Computed values

SevenNet-l3i5 (machine-learned potential) run on Ca2N2S in C2/c, +0.8% uniaxial strain along [010] (remark: without LO-TO splitting) finished: highest-frequency Γ mode without LO–TO splitting = 1670 cm-1
DFT-HSE06 run on Zn4MgSSe4 in I-4m2, +2% uniaxial strain along [001] (remark: without LO-TO splitting) finished: highest-frequency Γ mode without LO–TO splitting = 346 cm-1
DFT-r2SCAN run on Gd3Te2Se in P-3m1 (remark: not the ground state; without LO-TO splitting) finished: highest-frequency Γ mode without LO–TO splitting = 180 cm-1
DFT-PBEsol run on Sn2HgPb3Te6 in Amm2 (remark: without LO-TO splitting) finished: highest-frequency Γ mode without LO–TO splitting = 107 cm-1
DFT-PBEsol run on La2GeSi in Pmc2_1 (remark: without LO-TO splitting) finished: highest-frequency Γ mode without LO–TO splitting = 255 cm-1
DFT-r2SCAN run on Ga2Au2ScSr in P-3m1, on the lattice of SrYAu2Ga2 (remark: without LO-TO splitting) finished: highest-frequency Γ mode without LO–TO splitting = 200 cm-1
DFT-PBEsol run on ScY2CdC in P4/mmm (remark: without LO-TO splitting) finished: highest-frequency Γ mode without LO–TO splitting = 427 cm-1
DFT-HSE06 run on Na2Ga2Se3Te in C2, on the lattice of Ag2Ga2Se3Te (remark: without LO-TO splitting) finished: highest-frequency Γ mode without LO–TO splitting = 259 cm-1
DFT-r2SCAN run on Pt3NiRu4P4 in P-43m (remark: without LO-TO splitting) finished: highest-frequency Γ mode without LO–TO splitting = 430 cm-1
DFT-r2SCAN run on B5P3Sb2 in R3m, +3% biaxial strain in the (0001) plane, other dimensions held (remark: without LO-TO splitting) finished: highest-frequency Γ mode without LO–TO splitting = 773 cm-1
DFT-PBEsol run on MgGa4P4S in R3m, on the lattice of CdGa4P4S (remark: without LO-TO splitting) finished: highest-frequency Γ mode without LO–TO splitting = 396 cm-1
DFT-PBEsol run on Ga2In3P4As in Imm2 (remark: without LO-TO splitting) finished: highest-frequency Γ mode without LO–TO splitting = 344 cm-1
DFT-r2SCAN run on LaGa2 in I41/amd (remark: without LO-TO splitting) finished: highest-frequency Γ mode without LO–TO splitting = 236 cm-1
DFT-r2SCAN run on SnCdCu2SeTe3 in Cm, +1.5% uniaxial strain along [010] (remark: without LO-TO splitting) finished: highest-frequency Γ mode without LO–TO splitting = 203 cm-1
DFT-PBEsol run on NbCr3 in Immm, on the lattice of VCr3 (remark: without LO-TO splitting) finished: highest-frequency Γ mode without LO–TO splitting = 394 cm-1
DFT-PBEsol run on VSe in P6_3/mmc, +1% uniaxial strain along [0001] (remark: not the ground state; without LO-TO splitting) finished: highest-frequency Γ mode without LO–TO splitting = 253 cm-1